Simulation summary

When a Hf atom (bonded to 4 I, and to 2 O of the surface) of intact adsorbed HfI4 on a-HfO2 (6.7 OH/nm²) (0.84 nm⁻² coverage) is calculated with PBEsol ΔSCF on r2SCAN+rVV10 geometries (remark: its lab check passed, but had no case like this; one small patch, and a learned potential made the glass; its calibration, in a metal, may not carry over; less sure for a transition metal in a compound), the Hf 4f7/2 BE (vs. E_vac of the adsorbate-free surface, one-point calibration to experiment) is 20.98 eV.